Computed values

According to DD-PBE0 on HSE06 geometries, substitutional Cr on the Si site (Cr_Si) in sinoite (disilicon dinitride oxide) (charge -1, spin 3/2, about C1 symmetry, nucleus: Si with 1 O at 1.62 Å and 3 N at 1.66 to 1.74 Å, 3.02 Å from the atom with the most spin) has a net spin on the atom (in its Voronoi cell) of 0.010 electrons. According to RPBE//r²SCAN+rVV10, the reaction Si-H* + SiH2(NHtBu)2 → Si-SiH2(NHtBu)* + tBuNH2 (ligand exchange on a hydrogen-ended surface) on H-terminated Si(100)-(2×1) with one H per dimer atom (1.18 nm² surface cell) (remark: not checked against measurements) has an adsorption energy before reaction (negative if bound) of 0.39 eV, a reaction energy (from the separated reactants to the separated products) of 0.46 eV, a reaction energy (from the separated reactants to the separated products, at the best site found) of 0.27 eV, a reaction energy (from the separated reactants to the adsorbed products, before desorption) of 0.61 eV and a desorption energy of the gaseous product of -0.15 eV. According to r²SCAN with HSE06 band edges, interstitial C (C_i) in Al8SbAs7 (F-43m) (ordered alloy) (remark: a lower state may be missing; such peaks were too low in GaN) has an emission peak if radiative (electron capture at charge +1) of 0.92 eV. According to LAK on r²SCAN geometries, an O atom (bonded to 2 Ga and 1 Zn; 2.69 Å from the defect) at interstitial H (charge -1; as H on metal; nearest metals Ga at 1.6 Å, Ga at 2.0 Å, Ga at 2.5 Å, Ga at 3.1 Å and Zn at 3.4 Å) in amorphous Ga-Zn oxide (Ga:Zn = 2:1) (remark: such values missed their lab check; a learned potential made the glass; usually not the lowest form at this charge) has a quadrupole coupling C_Q of ¹⁷O of 5.15 MHz. According to LDA on r²SCAN+rVV10 geometries, a freestanding rutile-type TiO2 (P42/mnm) nanosheet with (110) faces and a thickness of 6 cation layers (2×1 surface cell, unpassivated surfaces, 1 La_Ti and 1 F_O co-doping per 38 Å² supercell, dopants in the next-to-outermost cation layer) (remark: not checked against measurements) has a solution energy (taking up hexagonal La2O3 and HF and giving off rutile TiO2 and H2O) of 0.509 eV per La and a change on doping in the vacuum-level step (face near the dopants minus far face) of 0.47 eV. According to RPBE//rev-vdW-DF2, the reaction Rh(Me-amd)(CO)* → Rh(Me-amd)* + CO* on Si-terminated MnP-type RhSi(011) (axes b < a < c) precovered with 15.2 Si per nm² (1.58 nm² cell, Me-amd: N,N'-dimethylacetamidinate) (remark: this method puts whole depositions too far uphill; the surface itself rearranges; an adsorbed state may be short-lived) has a reaction energy (each species adsorbed separately) of 0.73 eV. According to harmonic transition-state theory on r²SCAN+rVV10//rev-vdW-DF2, CH3CH(CH3)OH* dissociation to CH3CH(CH2)OH* + H* on PF3/Mo(110) with 3.6 PF3 species/nm² (1.12 nm² surface supercell) (remark: the same calculation in rev-vdW-DF2 missed its lab check on clean surfaces' barriers; may be too fast, as any rise to the separated fragments isn't counted) has a log10 of the forward rate constant in s⁻¹ (200 °C) of 7.9, a log10 of the forward rate constant in s⁻¹ (300 °C) of 8.6 and a log10 of the forward rate constant in s⁻¹ (400 °C) of 9.2. At the LDA + Kubo-Greenwood on PBEsol geometries level, randomly located silicon vacancy defects (V_Si) in titanium monosilicide (Pnma) (6% Si-site defects, equivalent to 3.1 in every 100 lattice sites, spins initialized ferromagnetically, lattice vibrations neglected, direction-averaged) (remark: may be somewhat high, as the method gives the perfect crystal a resistivity too; the host has few or slow carriers, so it may be off severalfold; relaxed without spin) shows a residual resistivity of one spin channel alone (spin parallel to the starting moments) of 280 μΩ cm and a residual resistivity of one spin channel alone (spin antiparallel to the starting moments) of 280 μΩ cm. At the r2SCAN meta-GGA level, substitutional Ge on the Ti site (Ge_Ti) in rutile titanium dioxide (remark: this charge state isn't settled) shows a distance from the Ge atom to its nearest neighbour, O (charge +2) of 1.78 Å and a displacement of the Ge atom from the lattice site (charge +2) of 0.27 Å. At the r2SCAN meta-GGA level, an O atom (bonded to 1 In and 2 Ga; 2.84 Å from the defect) at interstitial H (charge +1; as a hydroxyl; nearest metals Ga at 2.3 Å, In at 2.4 Å, In at 2.6 Å, Ga at 2.7 Å and In at 2.9 Å) in amorphous In-Ga oxide (In:Ga = 1:2) (remark: such values missed their lab check; a learned potential made the glass) shows a quadrupole coupling C_Q of ¹⁷O of 5.63 MHz and a field-gradient asymmetry η of 0.74. According to r2SCAN meta-GGA, wurtzite AlN with B on 8.33% of the cation sites and Gd on 8.33% of the cation sites (stress-free, one quasi-random Al40B4Gd4N48 cell, uniform polarization reversal through the layered hexagonal structure) (remark: the same calculation in r2SCAN+rVV10 missed its lab check; real films switch at far lower fields) has an intrinsic coercive field from the path's steepest slope (forward) of 31.7 MV/cm and an intrinsic coercive field from the path's steepest slope (backward) of 34.4 MV/cm. At the harmonic transition-state theory on rev-vdW-DF2 level, the reaction dmap* → CH3N(CH3)CH2C(CH3)O* + H* on Ni-terminated δ-Ni2Si(100) (axes b < a < c) precovered with 15.3 Si per nm² (1.05 nm² cell, dmap: 1-dimethylamino-2-propoxide) (remark: this method missed its lab check on clean surfaces' barriers; the surface itself rearranges; a structure isn't fully relaxed) shows a log10 of the backward rate constant in s⁻¹ (300 °C, per site at unit coverages) of -2.1. At the RPBE level, Cl segregant at the Σ11 (113)[1-10] STGB in fcc Au (Γ = 1/0.71 atoms/nm²) (remark: the same calculation in r2SCAN missed its lab check) shows a segregation energy from a substitutional site in bulk Au (negative if bound) (most stable site) of -0.34 eV. According to DD-PBE0 on HSE06 geometries, F on O's site next to Hf on Zr's site in monoclinic ZrO2 (P21/c) (charge 0, spin 1/2, on the O site with 3 Zr at a mean 2.09 Å, about C1 symmetry, nucleus: Zr with 7 O at 2.09 to 2.28 Å, 3.37 Å from the atom with the most spin) (remark: not checked against measurements) has a quadrupole coupling eQVzz/h of ⁹¹Zr of -20.2 MHz. At the binary-encounter-Bethe (BEB) theory on Hartree-Fock orbitals with an ωB97M-V threshold level, gaseous BCl2(OMe) (name: dichloro(methoxy)borane) (remark: this method missed its lab check) shows a peak total electron-impact ionization cross section of 11.4 Å². At the r²SCAN on r²SCAN+rVV10 geometries level, a C atom (in C2H3O2, which has no bond to the surface; bonded to 2 O and C) of reacted acetic acid (split into C2H3O2 (with no bond to the surface) and H (on N)) on GaN(0001) with 75% NH2 and 25% NH3 on the top-layer Ga sites (adsorbate coverage of 0.95 per nm²) (remark: the slab has an unscreened polarization field; other products may be lower) shows a Bader charge of C (ground state) of 1.68 e, a Bader charge of C (with the core hole, counting its charge) of 0.46 e and an adsorbate's gain of Bader electrons with the core hole (which overstates the charge transfer) of 0.14. At the DD-PBE0 on HSE06 geometries level, B on Ga's site next to interstitial H in zinc-blende GaAs (F-43m) (charge 0, spin 1/2, about C3v symmetry, nucleus: Ga with 4 As at 2.45 Å, 6.59 Å from the atom with the most spin, mean of 3 alike) (remark: the isotropic part lacks core polarization) shows an isotropic ⁶⁹Ga hyperfine coupling a of 27.2 MHz and an axial ⁶⁹Ga hyperfine coupling b (A∥ = a + 2b) of 1.21 MHz. At the r2SCAN meta-GGA level, a Zn atom (bonded to 4 O; 3.20 Å from the defect) at interstitial H (charge -1; as H on metal; nearest metals Zn at 1.8 Å, Zn at 1.8 Å, Zn at 2.5 Å, Zn at 2.7 Å and In at 3.0 Å) in amorphous InGaZnO_x (In/Ga/Zn molar ratio 1/1/2) (remark: not checked against measurements; a learned potential made the glass; usually not the lowest form at this charge; without the cell's charged background, about 0.2 eV higher per unit of positive charge; with the core hole its sign may differ) shows an initial-state Zn 1s binding-energy shift (relative to its element's mean in the defect-free film) of 0.15 eV and an initial-state Zn 1s binding-energy shift (relative to the same atom without the defect) of -0.05 eV. According to harmonic transition-state theory on optB88-vdW//rev-vdW-DF2, dissociation of adsorbed SiH2Cl2 into SiH2Cl* and Cl* on the Ru/Si-terminated (110) surface of CsCl-type RuSi at an extra Si precoverage of 14.4 nm⁻² (0.97 nm² surface supercell) (remark: the same calculation in rev-vdW-DF2 missed its lab check on clean surfaces' barriers; the surface itself rearranges) has a log10 of the backward rate constant in s⁻¹ (300 °C, per site at unit coverages) of -1.6. According to transition-state theory on ωB97M-V//r²SCAN+rVV10, the ligand transfer F* + HCOOH → HCOO* + HF, which hands HCOO to a top Ga atom (originally bonded to 5 F) on GaF3(01-12) (5-fold-coordinated site) (surface unit cell of 2.01 nm²) (remark: r2SCAN+rVV10 missed its lab check on barriers; a lower path may exist) has a log10 of the rate constant of crossing the barrier in s⁻¹ (from the adsorbed state, 150 °C) of -2.8, a log10 of the rate constant of crossing the barrier in s⁻¹ (from the adsorbed state, 250 °C) of 0.1 and a log10 of the rate constant of crossing the barrier in s⁻¹ (from the adsorbed state, 350 °C) of 2.1. According to PBEsol ΔSCF on r²SCAN+rVV10 geometries, a Ti atom (bonded to 4 Br, and to 2 Si and 2 Ti of the surface) of intact adsorbed TiBr4 on TiSi2(001) (Strukturbericht C54, clean surface) (adsorbate coverage of 0.64 per nm²) (remark: its lab check passed, but had no case like this; the thin slab distorts; the surface is metastable, as it has a lower form; partly dissociated, with a bond stretched by over 18%; less sure for a transition metal in a compound) has a core-level Ti 2p3/2 binding-energy shift (relative to the substrate's own line) of 0.95 eV. According to r²SCAN+rVV10, an isolated slab of 5 cation layers cleaved from bulk Fm-3m fluorite CeO2 parallel to (111) (3 O replaced by NH on each surface per 51 Å² cell) (remark: not checked against measurements) has a surface energy (mean of both faces, relative to the crystal and free NH3 and H2O at 0 K) of 2.33 J/m2, an energy relative to the bulk cubic (fluorite, Fm-3m) phase and free NH3 and H2O at 0 K of 741.6 meV per cation and an energy change from the bare film (per O replaced by NH, taking up NH3 and giving off H2O, negative if favorable) of 1.352 eV. At the r2SCAN meta-GGA level, substitutional Sn on the Ta site (Sn_Ta) in LiNbO3-type lithium tantalate shows a unpaired electrons (charge +1) of 0.0. At the PBE0-D3(BJ)//ωB97X-D3(BJ) level, the vapor-phase ligand metathesis of WO(C2H5)F3 with Zn(C2H5)2 giving WO(C2H5)2F2 and Zn(C2H5)F (remark: not checked against measurements; the saddle lies below the separated products) shows an activation enthalpy at 298 K (from separated reactants, singlet path) of -0.8 kJ/mol. According to PW6B95-D3(BJ)//ωB97X-D3(BJ), the vapor-phase ligand metathesis of SiH3I with BH3 giving SiH4 and BH2I (remark: not checked against measurements) has a reaction enthalpy at 298 K of -0.4 kJ/mol. At the rev-vdW-DF2 level, the band of the antisymmetric Si-C stretch of CH3 bonded to Si (mixed with the rock of CH3 bonded to Si; the lower in wavenumber of 2 such; 2 modes per cell) at the reacting site after the step SiMe3Cl → SiMe3* + Cl* on bare TiN(100) (1.2 nm² cell) (remark: not checked against measurements; the product may have lower forms) shows an infrared intensity (per cell, field normal to the surface) of 0.0 km/mol. According to rev-vdW-DF2, the band of the symmetric C-H stretch of CH3 bonded to Al (3 modes per cell) at the reacting site after the step O-SiMe3* + [AlMe2(OiPr)]2 → O-Al2Me3(OiPr)2* + SiMe4 (earlier: SiMe3(NMe2) binds at O-H and loses NMe2 as HNMe2) on α-cristobalite SiO2(101) with 4.9 single silanols per nm² (1.6 nm² cell) (remark: such values missed their lab check in r2SCAN+rVV10; the product may have lower forms) has a harmonic wavenumber (intensity-weighted mean) of 2908 cm-1. According to G0W0@ωB97X-D3(BJ)//ωB97X-D3(BJ), gaseous PtCl3 (name: platinum trichloride) (remark: not checked against measurements) has a binding energy of occupied level 7 (counted from the highest, with levels of like energy grouped) of 11.8 eV, a binding energy of occupied level 8 (counted from the highest, with levels of like energy grouped) of 11.8 eV, a binding energy of occupied level 9 (counted from the highest, with levels of like energy grouped) of 12.5 eV, a binding energy of occupied level 10 (counted from the highest, with levels of like energy grouped) of 12.8 eV, a binding energy of occupied level 11 (counted from the highest, with levels of like energy grouped) of 13.2 eV and a binding energy of occupied level 12 (counted from the highest, with levels of like energy grouped) of 13.2 eV. At the HSE06 on r²SCAN+rVV10 geometries level, Hf0.5Zr0.5O2 (polar orthorhombic Pca2₁) doped with Mg on 6.25% of the cation sublattice and charge-balanced by vacancies on 3.12% of O sites ((111) epitaxial film, -2% biaxial strain, alloy modeled by one Hf15Zr15Mg2O62 SQS, polarization reversal of 32 formula units along the lowest path found without constraints) (remark: not checked against measurements) shows a switching barrier of 13.8 meV per formula unit. At the DD-RSH-CAM level, substitutional Ir on the Al site (Ir_Al) in Al2SbAs (P-4m2) (ordered alloy) shows a distance from the Ir atom to its nearest neighbour, As (charge +1) of 2.40 Å, a displacement of the Ir atom from the lattice site (charge +1) of 0.21 Å, a distance from the Ir atom to its nearest neighbour, As (charge 0) of 2.40 Å, a displacement of the Ir atom from the lattice site (charge 0) of 0.32 Å, a distance from the Ir atom to its nearest neighbour, As (charge -1) of 2.42 Å and a displacement of the Ir atom from the lattice site (charge -1) of 0.27 Å. At the HSE06 hybrid DFT level, Mg on Hf's site next to interstitial Cu in monoclinic HfO2 (P21/c) (charge 0, spin 1/2, about C1 symmetry, nucleus: Hf with 7 O at 2.00 to 2.28 Å, 3.77 Å from the atom with the most spin) (remark: hardly checked against measurements for such a metal; the isotropic part lacks core polarization) shows a principal ¹⁷⁷Hf hyperfine value (smallest in size) of 3.24 MHz, a principal ¹⁷⁷Hf hyperfine value (middle in size) of 3.30 MHz and a principal ¹⁷⁷Hf hyperfine value (largest in size) of 5.55 MHz. According to rev-vdW-DF2, CH2NCH2 adsorbed on the Pt(111) surface has a net Bader charge on the adsorbate of -0.05 e, a work function change on adsorption (one adsorbate per 1.29 nm²) of -0.58 eV and a highest harmonic wavenumber of the adsorbate of 3037 cm-1.